HZO (Pc, no. 7), Va_Hf, polar orthorhombic phase, Hf and Zr in alternate (001) planes, charge -1, spin 1/2, about C1 symmetry, nucleus: Zr with 7 O at 2.05 to 2.33 Å, 4.18 Å from the atom with the most spin
functional: DD-PBE0 on HSE06 geometries
remark: the state is in doubt; the isotropic part is numerically unsure by about 3 MHz; the isotropic part lacks core polarization
isotropic ⁹¹Zr HFCC: -0.83 MHz

monoclinic zirconia, C_O, charge -1, spin 1/2, on the O site with 4 Zr at a mean 2.21 Å, about C1 symmetry, nucleus: Zr with 6 O at 2.05 to 2.31 Å and 1 C at 2.28 Å, 2.28 Å from the atom with the most spin
functional: r2SCAN on HSE06 geometries
remark: this charge is never the stable one; the isotropic part is numerically unsure by about 3 MHz; the isotropic part lacks core polarization; in a test radical the isotropic part was over 25% off the all-electron value
isotropic ⁹¹Zr HFCC: -79.7 MHz